DFT results

- reduced-density amorphous InGaZnO$_4$ (ρ = 5.24 g cm⁻³), Ga atom (bonded to 4 O at 1.84 to 1.86 Å), defect-free, quenched sample 6: r2SCAN (remark: such values missed their lab check; a learned potential made the glass) quadrupole coupling C_Q of ⁷¹Ga 10.6 MHz, field-gradient asymmetry η 0.72